Calculated properties

| Crystal | System | Theory | Remark | Impurity segregation energy with respect to the substitutional position in bulk Ir (negative = attractive) [eV] |
|---|---|---|---|---|
| Pt segregated at the Σ5 (210)[001] symmetric tilt grain boundary in fcc Ir | substituting on the most open Ir site, one solute atom per 0.83 nm² | r²SCAN | this method missed its lab check | -0.50 |
| Mo-segregated Ir(111)/wz-AlN(000-1) coincidence interface, N-terminated | most stable interstitial site, one solute atom per 0.77 nm², matched at 4:3 surface cells, rotated by 30°, AlN strained by 1% and 1% | r²SCAN | not checked against measurements; an idealized interface, with no sites tried inside the AlN | 0.16 |